Calculated properties

Formula, Symmetry, System, Functional, Remark, Result
NaK2Cl3, P-3m1, "Cd dopant on a Na site, 1/4 substitution", revPBE, doubtful: it includes the strain energy of another functional's geometry, ΔE_sub 3.12 eV
NbMo, Cmmm, "(010) surface, 4.6 Å film", DFT (PBE), -, DOS near E_F (about ±0.2 eV) 1.320 states/eV per atom